Computed values

Compound; Case; Method; Remark; Result
SrTiO3 in its perovskite form; (110) film clamped to the lattice of LaNiO3, space group Imm2; DFT-PBEsol; not checked against measurements; "deformation energy vs. the unstressed lattice 72.5 meV per formula unit; average biaxial stress (+ tensile, − compressive) -8.7 GPa; misfit strain um (biaxial, um > 0 for tension) -2.50 %"
Ruddlesden-Popper Sr2ZrO4; (001) film at +2% biaxial strain, space group P42/ncm; DFT-PBEsol; not checked against measurements; "deformation energy vs. the unstressed lattice 55.8 meV per formula unit; average biaxial stress (+ tensile, − compressive) 4.1 GPa"
TiO2 in the rutile structure; (101) epi layer, imposed strain = 50% of the fully clamped value on RuO2, sp. gr. P21/c; r2SCAN+rVV10; not checked against measurements; "deformation energy vs. the unstressed lattice 3.8 meV per formula unit; average biaxial stress (+ tensile, − compressive) -2.6 GPa; film in-plane strain set through the basal cell parameter (positive in tension) -1.29 %; in-plane strain εc imposed through lattice constant c (tensile > 0) 2.63 %"
TiO2 in the rutile structure; (110) film strained 25% of the way to the lattice of SnO2, space group Ima2; DFT (LDA); "not checked against measurements; its symmetry isn't settled"; "deformation energy vs. the unstressed lattice 31.0 meV per formula unit; average biaxial stress (+ tensile, − compressive) 8.1 GPa; film in-plane strain set through the basal cell parameter (positive in tension) 0.95 %; in-plane strain εc imposed through lattice constant c (tensile > 0) 2.34 %"
TiO2 in the rutile structure with Al on 2 of the Ti sites and 1 O site left vacant in 16 formula units; (110) epilayer, +1% biaxial strain, most stable atomic arrangement identified, sp. gr. Cm; DFT-PBEsol; "not checked against measurements; the rutile cell can't hold a distortion that may lower it; for one orientation of the dopants"; "deformation energy vs. the unstressed lattice 8.8 meV per formula unit; average biaxial stress (+ tensile, − compressive) 4.5 GPa"
rutile-type TiO2 with 1 substitutional Al on the Ti sublattice and 1 interstitial H per 8-formula-unit cell; most energetically favorable configuration examined, (110) film with +2% biaxial misfit strain, symmetry P1; DFT-PBEsol; not checked against measurements; "deformation energy vs. the unstressed lattice 30.1 meV per formula unit; average biaxial stress (+ tensile, − compressive) 7.2 GPa"
BaTiO3 in its perovskite form; (001) film at +3% biaxial strain, space group Amm2; r2SCAN+rVV10; not checked against measurements; "deformation energy vs. the unstressed lattice 40.8 meV per formula unit; average biaxial stress (+ tensile, − compressive) 3.5 GPa"
perovskite SrTiO3 with 4 Ba for Sr in 8 formula units; one quasi-random cell, (111) film at +2% biaxial strain, space group Cc; DFT (LDA); "not checked against measurements; for one orientation of the dopants"; "deformation energy vs. the unstressed lattice 49.2 meV per formula unit; average biaxial stress (+ tensile, − compressive) 6.3 GPa"
Si-substituted anatase TiO2 (1 Si on Ti sites per 8 formula units); P-42m phase, (001) film, biaxial strain of +2%; r2SCAN+rVV10; not checked against measurements; "deformation energy vs. the unstressed lattice 26.8 meV per formula unit; average biaxial stress (+ tensile, − compressive) 6.4 GPa"
4-formula-unit SrTiO3 perovskite supercell with 3 Ba substituted for Sr; lowest arrangement found, (110) film at -2% biaxial strain, space group Pmm2; r2SCAN+rVV10; "not checked against measurements; for one orientation of the dopants"; "deformation energy vs. the unstressed lattice 47.2 meV per formula unit; average biaxial stress (+ tensile, − compressive) -6.9 GPa"
SrTiO3 in its perovskite form; (110) film clamped to the lattice of SrVO3, space group Imma; DFT (LDA); not checked against measurements; "deformation energy vs. the unstressed lattice 48.9 meV per formula unit; average biaxial stress (+ tensile, − compressive) -7.4 GPa; misfit strain um (biaxial, um > 0 for tension) -2.01 %"
LaLuO3 in its perovskite form; P21/m phase, (001) film, biaxial strain of +3%; DFT-PBEsol; not checked against measurements; "deformation energy vs. the unstressed lattice 97.4 meV per formula unit; average biaxial stress (+ tensile, − compressive) 7.1 GPa"